We ran r2SCAN on the C interstitial in tetragonal tungsten disilicide [No. 139] and found that its E$_{bind}$ (single C interstitial) is -4.77 eV, its effective volume of one added carbon atom is 9.5 Å3 and its change in total magnetic moment of the cell on adding one C atom is 0.00 μ_B.
We ran r2SCAN+rVV10 on brannerite-type MnV2O6 [C2/m] and found that its site magnetic moment (max.) is 3.91 μ_B, its μ_0M_s is 0.00 T and its energetic preference for ferromagnetism over the lowest-lying alternative ordering is -1 meV per magnetic atom.